DFT results

Ni2AgCuAl6 in P3m1, neutral Al-on-Ni antisite (site 1 of 2), 40-atom host supercell
functional: SCAN
density of states within about 0.4 eV of the Fermi level: 0.243 states/eV per atom